Relaxed structures from a DFT study of N on O's site near the interface of SiO2 on Si(001)

They can include metastable forms and reference structures, such as a clean host or a free molecule. Learned potentials proposed many of the starting structures, and made any amorphous part.

A periodic cell (H12NO171Si332, charge -1), relaxed in HSE06:
516
Lattice="12.1738 12.1738 0 -12.1738 12.1738 0 -0.3008 0.1299 29.8115" pbc="T T T"
O 0.961 8.32 0.047
O 0.977 20.526 0.027
O 5.981 6.051 0.138
Si -2.796 11.25 0.137
O 5.992 18.227 0.15
Si 9.815 11.719 0.162
O 3.78 13.574 0.247
O -8.328 13.52 0.269
Si 2.45 8.957 0.43
O 8.453 10.82 0.427
Si 2.468 21.146 0.421
O -1.728 10.111 0.524
Si -9.893 13.092 0.566
Si 2.235 13.117 0.567
Si -0.479 19.977 0.65
Si 4.488 5.549 0.656
Si -4.682 6.57 0.706
Si -0.454 7.666 0.661
Si -5.033 10.545 0.665
Si 6.898 10.46 0.708
Si -6.858 14.074 0.735
Si 5.27 14.092 0.713
Si 4.496 17.72 0.661
Si -4.716 18.779 0.718
Si -0.272 3.884 0.76
Si -0.271 16.155 0.786
O -1.171 22.946 0.774
Si -2.614 3.199 0.903
Si -2.604 15.478 0.94
O -2.309 12.5 1.021
Si -9.838 10.979 1.725
Si 2.3 10.991 1.709
Si 3.512 7.332 1.845
Si 3.524 19.517 1.831
Si -1.165 21.799 1.942
Si 1.12 2.416 1.963
Si -0.08 5.85 2.003
Si 7.142 8.533 2.01
Si -4.95 8.557 1.955
Si -1.263 9.422 1.957
Si -6.035 12.234 1.961
Si 6.041 12.241 1.956
Si 9.692 13.333 1.967
Si 1.106 14.645 1.976
Si -0.103 18.144 2.011
Si -3.729 4.906 2.071
Si -7.356 15.899 2.086
Si 4.821 15.904 2.093
Si -3.764 17.139 2.083
Si -2.507 13.574 2.239
Si 0.512 10.406 3.195
Si -7.981 11.548 3.17
Si 4.134 11.558 3.187
Si -0.657 1.701 3.343
Si 2.917 3.124 3.332
Si 1.757 6.627 3.271
Si -6.84 7.996 3.252
Si 5.293 7.961 3.309
Si 9.063 9.152 3.26
Si 7.847 12.836 3.335
Si 2.923 15.31 3.34
Si 1.776 18.818 3.278
Si 0.61 22.537 3.29
Si -1.92 5.531 3.415
Si -3.129 9.076 3.358
Si -5.541 16.447 3.439
Si 6.65 16.442 3.427
Si -1.93 17.748 3.418
Si -4.352 12.854 3.464
Si -0.588 13.96 3.465
Si -1.294 3.607 4.649
Si 1.128 8.536 4.561
Si -7.405 9.789 4.647
Si 8.434 10.97 4.642
Si -8.622 13.384 4.577
Si 3.531 13.39 4.59
Si 1.186 20.684 4.626
Si 2.363 4.903 4.733
Si 5.979 6.15 4.69
Si -6.175 6.164 4.651
Si 4.739 9.794 4.651
Si -3.721 10.949 4.692
Si -0.049 12.11 4.74
Si 7.233 14.603 4.739
Si -1.296 15.86 4.704
Si 2.366 17.087 4.735
Si -2.516 19.576 4.73
Si -0.053 24.287 4.723
Si -2.513 7.325 4.78
Si -4.968 14.646 4.809
Si 0.507 4.27 6.026
Si -0.648 7.961 6.034
Si 2.924 9.147 5.994
Si -5.57 10.358 6.028
Si 6.598 10.369 6.003
Si 10.253 11.547 6.035
Si -10.401 12.786 6.022
Si 1.772 12.782 6.041
Si -6.842 13.998 6.036
Si 5.355 13.991 5.999
Si 4.208 17.695 6.047
Si -4.358 18.931 6.048
Si -0.649 20.141 6.032
Si 2.974 21.313 6.024
Si 4.189 5.506 6.07
Si -4.371 6.724 6.069
Si -1.908 11.553 6.063
Si -3.106 15.25 6.087
Si 9.068 15.22 6.054
Si 0.522 16.478 6.058
Si 1.146 2.45 7.375
Si -3.74 4.878 7.397
Si -0.077 6.107 7.378
Si 3.562 7.343 7.391
Si -4.963 8.548 7.419
Si 7.203 8.564 7.406
Si -1.29 9.749 7.428
Si -9.817 10.966 7.384
Si 2.353 10.96 7.393
Si -6.188 12.186 7.388
Si 5.987 12.188 7.374
Si -2.505 13.403 7.404
Si 9.668 13.391 7.39
Si 1.138 14.628 7.38
Si -7.401 15.834 7.4
Si 4.791 15.831 7.366
Si -3.737 17.091 7.405
Si -0.078 18.305 7.399
Si 3.591 19.508 7.409
Si -1.298 21.93 7.417
Si -0.683 1.849 8.737
Si -1.906 5.506 8.739
Si 1.742 6.708 8.744
Si 4.174 11.57 8.745
Si -4.351 12.81 8.737
Si 7.823 12.805 8.728
Si 2.967 15.244 8.731
Si 6.606 16.433 8.748
Si 1.754 18.894 8.75
Si -6.769 7.926 8.787
Si 5.389 7.936 8.766
Si -3.128 9.138 8.777
Si 0.529 10.389 8.768
Si -8.005 11.571 8.752
Si -0.683 14.03 8.751
Si -9.221 15.242 8.751
Si -5.567 16.45 8.75
Si -1.903 17.691 8.755
Si -3.133 21.315 8.769
Si 0.527 22.565 8.756
Si -1.278 3.683 10.1
Si 2.37 4.892 10.113
Si -2.536 7.291 10.127
Si 1.118 8.536 10.087
Si -7.39 9.761 10.116
Si 4.784 9.762 10.111
Si -3.738 10.994 10.099
Si 8.434 10.993 10.095
Si -12.251 12.224 10.113
Si -0.078 12.225 10.119
Si -8.614 13.413 10.099
Si 3.562 13.415 10.088
Si -4.939 14.636 10.107
Si 7.233 14.624 10.107
Si -1.28 15.863 10.11
Si 2.375 17.063 10.104
Si 5.997 18.249 10.133
Si -6.187 18.265 10.128
Si -2.54 19.477 10.132
Si 1.12 20.719 10.087
Si 2.945 9.131 11.431
Si 10.256 11.623 11.449
Si -6.781 14.022 11.44
Si 5.391 14.015 11.44
Si 2.944 21.307 11.436
Si -3.113 3.096 11.459
Si 0.563 4.268 11.467
Si 4.169 5.492 11.513
Si -4.354 6.666 11.505
Si -0.699 7.918 11.451
Si -5.565 10.396 11.456
Si 6.608 10.393 11.454
Si -1.918 11.625 11.455
Si -10.433 12.83 11.48
Si 1.744 12.833 11.478
Si -3.114 15.274 11.465
Si 0.57 16.443 11.466
Si 4.171 17.66 11.512
Si -4.36 18.848 11.503
Si -0.697 20.097 11.451
Si -0.036 6.095 12.799
Si 3.531 7.345 12.842
Si -4.987 8.543 12.772
Si 7.185 8.546 12.777
Si -1.344 9.761 12.757
Si -9.846 10.956 12.76
Si 2.33 10.955 12.755
Si -6.176 12.226 12.819
Si 5.995 12.22 12.82
Si -2.496 13.47 12.818
Si 9.678 13.467 12.814
Si -7.369 15.812 12.844
Si 4.803 15.806 12.844
Si -0.035 18.271 12.798
Si 3.53 19.514 12.84
Si -1.343 21.939 12.758
Si 1.183 2.479 12.887
Si -3.728 4.854 12.914
Si 1.184 14.654 12.889
Si -3.732 17.034 12.914
Si -6.802 7.976 14.147
Si -3.188 9.196 14.103
Si 8.987 9.198 14.104
Si 0.499 10.319 14.077
Si -8.035 11.555 14.113
Si 4.137 11.55 14.116
Si 0.498 22.494 14.081
Si -0.681 1.899 14.204
Si -1.819 5.505 14.175
Si 1.736 6.692 14.234
Si 5.371 7.978 14.152
Si -4.348 12.924 14.154
Si 7.825 12.921 14.152
Si -0.681 14.076 14.208
Si -1.82 17.681 14.175
Si 1.735 18.865 14.235
Si -9.126 15.186 14.28
Si 3.047 15.183 14.283
Si -5.601 16.398 14.276
Si 6.574 16.392 14.272
Si -2.457 7.4 15.415
Si -3.805 11.064 15.419
Si 8.369 11.065 15.423
Si -0.1 12.148 15.405
Si -2.457 19.576 15.415
Si -0.101 24.323 15.409
Si -6.2 6.163 15.474
Si 1.055 8.54 15.543
Si -7.401 9.784 15.523
Si 4.773 9.784 15.531
Si -6.201 18.341 15.48
Si 1.053 20.713 15.544
Si -1.252 3.711 15.626
Si 2.503 4.895 15.592
Si -8.584 13.271 15.613
Si 3.588 13.267 15.616
Si -1.255 15.888 15.633
Si 2.499 17.066 15.595
Si -5.03 14.565 15.743
Si 7.143 14.561 15.741
Si -4.233 6.593 16.631
Si -4.233 18.774 16.637
Si -1.893 11.428 16.704
Si 10.282 11.428 16.709
Si 2.836 9.347 16.805
Si -9.338 9.351 16.798
Si -5.737 10.927 16.751
Si 6.439 10.926 16.758
Si -10.397 12.271 16.794
Si 1.774 12.266 16.796
Si -3.289 3.556 16.874
Si 0.683 4.32 16.915
Si -0.922 8.454 16.863
Si -3.294 15.735 16.882
Si 0.68 16.494 16.925
Si -0.923 20.626 16.865
Si 4.306 5.574 17.007
Si -6.642 13.213 16.987
Si 5.53 13.212 16.991
Si 4.306 17.747 17.001
O -3.888 5.065 17.102
O -3.888 17.246 17.107
O -1.437 9.948 17.228
O -1.434 22.121 17.23
O -9.848 10.816 17.299
O 2.322 10.812 17.304
O 0.404 5.766 17.605
O 0.411 17.938 17.623
H -7.379 16.519 17.698
H 4.794 16.521 17.698
O -4.327 7.631 17.886
H -2.137 12.308 17.877
H 10.038 12.306 17.883
O -4.321 19.81 17.893
O 3.087 8.417 18.142
O -5.297 10.157 18.145
O 3.085 20.594 18.135
O 1.056 3.333 18.158
O 6.882 10.16 18.152
O -10.898 12.93 18.194
O 1.264 12.923 18.195
O 1.043 15.5 18.165
O -2.953 3.113 18.413
O -0.826 7.838 18.37
O -2.973 15.292 18.426
O -0.834 20.006 18.372
Si 4.158 7.301 18.65
Si 4.153 19.474 18.639
Si -0.472 6.343 18.83
Si -5.141 8.681 18.793
Si 7.038 8.685 18.804
Si -0.474 18.516 18.841
O -6.627 8.07 18.947
Si 1.591 2.089 19.032
O -1.814 5.473 18.962
O 5.552 8.073 18.95
Si 1.58 14.254 19.035
O -1.811 17.637 18.973
Si -7.568 13.508 19.2
Si 4.598 13.507 19.203
O -8.972 14.362 19.225
O 3.19 14.355 19.225
Si -2.509 4.156 19.581
Si -2.515 16.328 19.595
O -7.863 12.021 19.811
O 4.305 12.019 19.813
O 3.736 6.73 20.134
O 3.725 18.898 20.118
O 0.388 6.33 20.174
O -4.332 8.837 20.177
O 7.842 8.837 20.191
O -6.541 14.288 20.18
O 5.616 14.292 20.185
O 0.375 18.514 20.192
O 0.786 1.991 20.43
O -3.773 4.65 20.425
O 0.776 14.15 20.436
O -1.408 3.427 20.468
O -1.42 15.58 20.476
O -3.763 16.832 20.458
H -10.053 11.028 20.627
H 2.118 11.024 20.629
O -6.082 17.935 20.82
O 6.077 17.915 20.8
H 2.412 7.953 21.055
O 8.736 11.149 21.13
O -3.458 11.154 21.131
Si -8.719 11.416 21.076
Si 3.453 11.409 21.079
O -1.588 13.049 21.146
O 10.588 13.06 21.088
O -4.173 13.646 21.095
O 7.989 13.628 21.057
H 2.4 20.111 21.064
Si -0.641 2.206 21.162
Si -0.643 14.373 21.178
Si 4.717 6.382 21.401
Si 4.706 18.544 21.383
Si -4.903 4.926 21.52
Si -4.053 9.702 21.515
Si 8.126 9.708 21.528
Si -5.626 14.204 21.509
Si 6.55 14.194 21.503
Si -4.9 17.11 21.545
Si 0.538 6.966 21.647
Si 9.121 12.626 21.638
O 1.702 8.078 21.69
O -7.968 10.136 21.713
O 4.204 10.128 21.712
Si -3.064 12.617 21.664
Si 0.523 19.14 21.669
O 1.706 20.233 21.717
O -0.844 7.672 22.062
O -5.46 15.697 22.1
O 6.727 15.689 22.091
O -0.852 19.856 22.087
O -7.136 7.718 22.194
O 5.042 7.728 22.216
O -8.824 12.575 22.204
O 3.348 12.558 22.216
O 4.02 5.257 22.32
O -5.454 9.813 22.294
O 6.719 9.828 22.298
O 4.003 17.423 22.302
O -2.98 9.029 22.492
O -2.99 21.202 22.515
O 0.819 5.716 22.628
Si -6.941 9.272 22.595
Si 5.236 9.284 22.609
O -6.315 13.264 22.641
O 5.86 13.257 22.637
O 0.786 17.879 22.645
O -0.409 2.655 22.695
O -0.403 14.838 22.706
O -4.397 5.825 22.763
O -4.403 17.989 22.808
O -2.198 4.582 23.198
Si -1.792 8.243 23.22
O 9.065 12.752 23.238
Si -7.836 13.337 23.224
Si 4.342 13.329 23.224
O -8.247 14.891 23.209
O 3.922 14.881 23.186
O -2.201 16.756 23.222
O -3.142 12.705 23.279
Si -1.796 20.429 23.251
Si 3.896 4.269 23.597
Si 3.887 16.431 23.575
Si -1.169 3.512 23.84
Si -3.219 5.646 23.86
Si -1.166 15.689 23.851
Si -3.215 17.824 23.893
O -2.448 7.042 24.087
O -2.448 19.219 24.112
Si 1.088 5.328 24.163
O -0.917 9.161 24.231
O -7.168 9.444 24.193
O 4.999 9.469 24.204
Si 1.085 17.493 24.174
O 2.473 4.538 24.29
O 2.464 16.689 24.273
O -0.918 21.339 24.259
O -0.876 12.42 24.475
O 11.263 12.421 24.532
Si -2.325 13.112 24.604
Si 9.811 13.128 24.621
O -2.066 2.542 24.749
O -0.073 4.333 24.697
O -7.934 12.635 24.683
O 4.233 12.647 24.694
O -2.069 14.698 24.746
O -0.074 16.496 24.723
O 5.051 16.745 24.657
O -7.115 16.755 24.682
O 1.139 6.681 25.027
O -10.489 12.046 24.962
O 1.691 12.016 24.969
O 1.158 18.84 25.039
O 4.918 7.12 25.178
O 4.76 19.27 25.16
O -3.785 5.121 25.265
O -3.751 17.29 25.311
Si -6.745 8.534 25.47
Si 5.481 8.604 25.497
O -5.121 8.515 25.628
Si -11.959 12.18 25.645
Si 0.219 12.164 25.62
O 7.086 8.72 25.675
Si -1.003 9.38 25.842
Si -9.1 12.299 25.76
Si 3.077 12.296 25.773
O 8.921 12.659 25.833
Si 4.988 5.674 25.878
O -3.104 12.627 25.91
Si 4.94 17.827 25.857
Si -0.972 21.565 25.876
O -2.589 9.416 26.126
O -2.539 21.591 26.201
O -0.25 10.753 26.298
O -0.177 22.916 26.31
Si 1.125 7.384 26.477
O 2.262 8.532 26.509
Si 1.144 19.549 26.488
O 2.29 20.687 26.519
O 0.344 1.343 26.589
O -0.303 8.141 26.632
Si -4.104 9.265 26.65
O 0.31 13.489 26.587
O -0.274 20.309 26.646
Si -4.446 5.097 26.734
O -5.889 5.824 26.717
O -8.893 11.021 26.721
O 3.269 11.026 26.744
O -9.239 13.586 26.739
O 2.898 13.582 26.747
O 3.701 5.312 26.768
Si 8.125 9.375 26.757
O -4.701 10.76 26.843
Si -4.395 17.24 26.786
O 3.694 17.398 26.771
O -5.859 17.913 26.781
O -7.352 9.029 26.89
O 4.803 9.034 26.905
O 7.66 10.849 27.138
Si -3.873 12.097 27.208
O -4.704 15.717 27.212
O 7.345 15.775 27.16
Si -8.856 9.505 27.267
Si 3.301 9.504 27.273
Si 8.492 12.259 27.36
Si -10.589 14.119 27.471
Si 1.549 14.107 27.479
O 1.79 3.568 27.613
O 1.397 6.216 27.583
O 1.749 15.726 27.639
O 1.413 18.377 27.592
O -3.452 5.889 27.745
Si 2.503 5.028 27.806
O -4.866 13.212 27.796
O 7.273 13.272 27.788
Si 2.497 17.175 27.822
O -3.422 18.015 27.826
O -4.012 8.469 28.05
O -4.05 20.588 28.052
O -2.83 11.717 28.382
N 9.734 12.281 28.425
Si -4.868 14.692 28.44
Si 7.239 14.741 28.398
Si -3.44 7.14 28.802
Si -3.443 19.317 28.83
O -9.159 9.416 28.856
O 2.981 9.399 28.859
O -10.849 13.408 28.901
O 1.252 13.397 28.905
H -0.168 4.268 29.166
H -6.127 10.473 29.237
H -0.178 16.48 29.181
O 3.176 5.174 29.273
O -1.916 7.419 29.346
H 5.819 10.361 29.279
O -6.258 14.762 29.281
O 5.853 14.802 29.269
O 8.485 15.199 29.311
O 3.182 17.333 29.281
O -1.923 19.661 29.348
O -3.601 15.004 29.384
